Calculations on GeSiO<sub>4</sub> (#5) with HSE06 hybrid DFT yield a calculated energy band gap of 6.08 eV. With HSE06 hybrid DFT, we obtain for the zirconium titanium oxide ZrTi<sub>7</sub>O<sub>16</sub> (#12) a calculated energy band gap of 3.69 eV.